* bare Mo(110) surface, reaction [C4H9O3P]H* + MoO2Cl2 → [C4H9O3P]MoO2Cl* + HCl at a full inhibitor layer of butylphosphonic acid (bound by BuPO3H2 → PC4H10O3* + ½ H2; 5.9 per nm²), less one molecule per cell,, 1.54 nm² cell: r2SCAN+rVV10 (remark: not checked against measurements; the reference layer relaxed to a lower form) overall energy change of reaction from isolated reactants to isolated products 0.40 eV
* methylated amorphous SiO2 (a model of SiOCH), with 2.8 Si-CH3 and 1.4 OH per nm², reaction OH* + MeSH → SMe* + H2O (MeSH = methanethiol), 1.45 nm² cell: HSE06-D3(BJ)//r2SCAN+rVV10 (remark: not checked against measurements; one patch of a glass that a learned potential made; the slab may have a lower form) energy change of reaction from isolated reactants to adsorbed products 0.01 eV, overall energy change of reaction from isolated reactants to isolated products 0.31 eV, gaseous product desorption energy 0.30 eV
* reaction Ru(chd)(CO)3* → Ru(chd)(CO)2* + CO* on Ru(0001), chd: 1,3-cyclohexadiene: optB88-vdW//rev-vdW-DF2 (remark: this method puts whole depositions too far uphill) reaction energy with each species adsorbed separately -0.64 eV
* reaction Rh(cyclo[CH2CH2CHCHCH2CHCHCH])(Cp)* → Rh(Cp)* + cyclo[CH2CH2CHCHCH2CHCHCH]* on Rh(211): optB88-vdW//rev-vdW-DF2 (remark: this method puts whole depositions too far uphill) reaction energy with each species adsorbed separately -0.75 eV
* a-HfO₂ (6.7 OH/nm²), reaction O-H* + ZrCl4 → O-ZrCl3* + HCl, 1.19 nm² cell: rev-vdW-DF2//r2SCAN+rVV10 (remark: not checked against measurements; includes a surface proton's move; one patch of a glass that a learned potential made) energy change of reaction from isolated reactants to adsorbed products -1.51 eV, overall energy change of reaction from isolated reactants to isolated products -1.22 eV, gaseous product desorption energy 0.28 eV